## Ge(110) with a single hydrogen atom chemisorbed on each first-layer germanium atom, etch step (*Ge)(*GeH)GeF2 + H2O(g) → (*GeH)GeF2(OH) + *GeH (H2O breaking the Ge-Ge back bond; once the site has reacted with 1 HF), supercell cross-section 1.36 nm²
r2SCAN+rVV10 results
shift in the cell's outward dipole moment in the adsorbed-product state, referenced to the surface before the step: -0.22 e Å